First-principles data

*CH3N(C)CH2CN(CH3)CH3 + *O → *CH3N(C)CH2CN(CH2)CH3 + *OH on Ni(111) was studied in r2SCAN+rVV10//rev-vdW-DF2 (remark: not checked against measurements), where its ΔE of reaction with adsorbates at infinite separation equals 0.02 eV.
Within optB88-vdW//r2SCAN+rVV10, the reaction MoCl5 → MoCl4* + Cl* at a full inhibitor layer of benzaldehyde (bound by benzaldehyde → C7H5O* + ½ H2; 2.0 per nm²) on bare W(110) surface (1.48 nm² supercell) (remark: not checked against measurements; other bonds change too; the inhibitors move aside, over an unknown barrier) is found to have a reaction energy from the separated reactants to the adsorbed products of -0.54 eV.
Within RPBE//r2SCAN+rVV10, the reaction In(CH3)3(g) → In(CH3)2* + CH3* (dissociative adsorption; In(CH3)2 goes to the N rest atom and CH3 to the Al adatom) at an adatom and the nearest rest atom (bare Al and bare N) on 2×2 Al adatom structure of clean AlN(000-1) (1.00 nm² surface cell) (remark: not checked against measurements; other bonds change too) is found to have an E_rxn (product vs. separated reactants) of -3.61 eV.
the reaction Al(C2H5)(acac)* → Al(C2H5)* + acac* on Al-terminated θ-CuAl2(001) (acac: acetylacetonate) was studied in RPBE//rev-vdW-DF2 (remark: this method puts whole depositions too far uphill; the surface itself rearranges), where its ΔE of reaction with adsorbates at infinite separation equals 0.47 eV.
Within r2SCAN+rVV10, the reaction Si-CH3 + H2 → Si-H + CH4 of one molecule with one Si-CH3 bond in porous low-k organosilicate glass (SiCOH) with two methyl groups per three Si atoms (simulated as Si27C18O45H54) (at a typical Si–C linkage of 1.84 Å, target Si bonded to 3 O and 1 C, leaving C to 3 H and 1 Si, with Si–C–X angles of 111°, 111° and 111°) (remark: this method missed its lab check on reaction energies; the glass is a bond-switching model) is found to have an E(reacted glass) + E(gas-phase by-product) − E(pristine glass) − E(gas-phase reactant) of 0.01 eV.
Within optB88-vdW//rev-vdW-DF2, the reaction SiHOCH3* → SiOCH3* + H* on Si-terminated TaSi2(10-12) (remark: not checked against measurements; the surface itself rearranges) is found to have a ΔE of reaction with adsorbates at infinite separation of -0.06 eV.
Within RPBE//rev-vdW-DF2, the decomposition of adsorbed (CH3)3CNH2 to adsorbed (CH3)3CNH and adsorbed H on the silicon-terminated (10-11) face of hexagonal MoSi2 (remark: not checked against measurements) is found to have a ΔE of reaction with adsorbates at infinite separation of -0.24 eV.
The reaction OH* + aniline → NHPh* + H2O on (0001) face of 4H-SiC with a single OH on every outermost silicon (0.98 nm² supercell) was studied in ωB97M-V//r2SCAN+rVV10 (remark: not checked against measurements; on the hexagonally stacked one of this polytype's two terraces), where its reaction energy from the separated reactants to the adsorbed products equals 0.66 eV, its overall energy change of reaction from isolated reactants to isolated products equals 1.17 eV, its reaction energy from the separated reactants to the separated products, with the surface annealed equals 1.05 eV and its gaseous product desorption energy equals 0.51 eV.
The reaction O-[C4H12NSi]* + HfCp(NMe2)3 → O-Hf(C5H5)(NMe2)2* + [C4H12NSi]NMe2 (HfCp(NMe2)3 = (cyclopentadienyl)tris(dimethylamido)hafnium) at a full inhibitor layer of bis(dimethylamino)dimethylsilane (bound by SiMe2(NMe2)2 + H* → SiC4H12N* + C2H7N; 1.7 per nm²), less one molecule per cell, on OH-terminated amorphous HfO2 (6.7 OH nm⁻²) (1.19 nm² supercell) was studied in r2SCAN+rVV10 (remark: not checked against measurements; one patch of a glass that a learned potential made), where its reaction energy from the separated reactants to the adsorbed products equals -1.20 eV and its overall energy change of reaction from isolated reactants to isolated products equals 0.02 eV.
Within RPBE//rev-vdW-DF2, CF3CO* → CF3* + CO* on Rh(111) precovered with 4.0 I atoms/nm² (surface cell area 1.01 nm²) (remark: not checked against measurements) is found to have a ΔE of reaction with adsorbates at infinite separation of -0.79 eV.
Within r2SCAN+rVV10//rev-vdW-DF2, the reaction SiH* → H* + Si* on Si-terminated HfSi(210) (axes b < c < a) (remark: not checked against measurements) is found to have a ΔE of reaction with adsorbates at infinite separation of -0.16 eV.
The reaction H* + H* → H2(g) (recombinative desorption) at the two atoms of one dimer (Si-H and Ge-H) on otherwise clean Si(001)-2×1 (2.36 nm² cell) was studied in RPBE//r2SCAN+rVV10 (remark: not checked against measurements; other bonds change too; the surface rearranged as it relaxed), where its reaction energy to the separated products equals 1.17 eV, its E_rxn, adsorbed final state, no desorption equals 1.19 eV and its ΔE_des of the gaseous product equals -0.02 eV.
Within optB88-vdW//rev-vdW-DF2, CH3NH2* dissociation into CH3* and NH2* on the Al/Ir-terminated IrAl(110) surface (remark: not checked against measurements) is found to have a ΔE of reaction with adsorbates at infinite separation of -0.05 eV.
Within RPBE//r2SCAN+rVV10, the etch step (*Ge)(*Si)SiF2 → the surface without it + SiF2(g) (SiF2 leaving; once the site has reacted with 1 F2; Ge in place of one of the site's Si neighbours) on Si(100)-(2×1):F with one F on each dimer atom (1.18 nm² surface cell) (remark: r2SCAN+rVV10 missed its lab check on desorption) is found to have a reaction energy including product desorption of 1.73 eV and an energy change on desorption of the gaseous product of -0.14 eV.
the reaction CCHCHCHCHC* → CHCHCHC* + CHC* on Si-terminated C54-TiSi2(111) was studied in rev-vdW-DF2 (remark: not checked against measurements; the surface itself rearranges), where its ΔE of reaction with adsorbates at infinite separation equals 0.27 eV.
the reaction Co(CH3N(CH2)CH2CH2N(CH3)CH3)* → Co* + CH3N(CH2)CH2CH2N(CH3)CH3* on Al/Co-terminated CoAl(110) was studied in optB88-vdW//rev-vdW-DF2 (remark: this method puts whole depositions too far uphill; the program warned about an electronic state), where its ΔE of reaction with adsorbates at infinite separation equals 0.48 eV.
the reaction chain-C6* → CCCCC* + C* on Al/Sc-terminated Al3Sc(111) (chain-C6: a chain of bare carbon atoms) was studied in rev-vdW-DF2 (remark: not checked against measurements; an adsorbed atom has sunk below the surface), where its ΔE of reaction with adsorbates at infinite separation equals -0.41 eV.
the reaction TiHBr3* + H* → TiBr3* + H2* on Al-terminated γ-TiAl(110) was studied in r2SCAN+rVV10//rev-vdW-DF2 (remark: this method puts whole depositions too far uphill; the energy of spin polarization is rev-vdW-DF2's; the slab's lower magnetic state isn't used), where its ΔE of reaction with adsorbates at infinite separation equals 1.20 eV.
the loss of one O atom from adsorbed OSiO to the Al/Rh-terminated RhAl(110) surface, leaving SiO* and O* was studied in rev-vdW-DF2 (remark: not checked against measurements), where its ΔE of reaction with adsorbates at infinite separation equals 0.43 eV.
The etch step *IrBr2 + *Br → IrBr3(g) (the Ir is an adatom, and takes Br from the terrace) on Ir(111) with 3.9 Br per nm² on its terrace (1.02 nm² cell) was studied in rev-vdW-DF2//r2SCAN+rVV10 (remark: not checked against measurements), where its energy of reaction to the adsorbed products, desorption energy not included equals 0.02 eV.
The ligand transfer F* + Hacac → acac* + HF, which hands acac to a top Si atom (originally bonded to 3 O and 1 F) on α-cristobalite SiO2(101) with 4.9 F per nm² (1.63 nm² cell) was studied in r2SCAN+rVV10 (remark: not checked against measurements; the product has a lower form), where its ΔEr from isolated reactants to desorbed products equals 0.88 eV and its energy change on desorption of the gaseous product equals 0.55 eV.
the RuO(OH)* → RuO2* + H* step on ruthenium/silicon-terminated CsCl-type RuSi(110) was studied in RPBE//rev-vdW-DF2 (remark: this method puts whole depositions too far uphill; the surface itself rearranges), where its ΔE of reaction with adsorbates at infinite separation equals -0.13 eV.
Within RPBE//rev-vdW-DF2, dissociation of adsorbed CH3CHCH into CH3CCH* and H* on Al-terminated Al3Ti(110) (remark: not checked against measurements) is found to have a ΔE of reaction with adsorbates at infinite separation of 0.30 eV.
Within optB88-vdW//rev-vdW-DF2, CH3C(C)C(C)CH2(a) → CH2C(C)C(C)CH2(a) + H(a) on the Ru(10-15) facet (remark: not checked against measurements) is found to have a ΔE of reaction with adsorbates at infinite separation of -0.09 eV.